| Compound | Symmetry | Functional | Electronic density of states near the Fermi level (within about 0.4 eV) [states/eV per atom] | Highest spin magnetic moment among all atomic sites [Bohr magnetons] |
|---|---|---|---|---|
| NbWMoO9 | P3m1, no. 156 | PBEsol | 0.420 | 0.012 |